| compound | case | functional | remark | shortest adsorbate–surface Ru–H distance (Ru of the adsorbate, H of the surface) [Å] | net QTAIM (Bader) charge of the adsorbed species [e] |
|---|---|---|---|---|---|
| β-Si3N4(0001) with 6.0 OH and 6.0 NH per nm² | bis(cyclopentadienyl)ruthenium adsorbed, 1.50 nm² cell | r²SCAN+rVV10 | the slab has a lower form | 2.59 | 0.07 |